Calculations on Sn2GeSi5 (R3m) with PET-OMat-S (machine-learned potential) yield an elastic constant C44 of 36.79 GPa, a Poisson's ratio (Hill average) of 0.246, a Vickers hardness (empirical estimate) of 5.909 GPa, a longitudinal speed of sound in a polycrystal of 5.500 km/s, a transverse speed of sound in a polycrystal of 3.190 km/s and an elastic Debye temperature of 363.8 K.